{"formula": "S at the Σ27 (115)[1-10] symmetric tilt grain boundary in fcc Cu", "case": "1.0 solute atoms per nm²", "xc": "DFT (r2SCAN)", "remark": "this method missed its lab check; may depend on the cell's size", "min. E_seg, E(most stable segregation site) − E(most stable site in bulk Cu) [eV]": -0.35}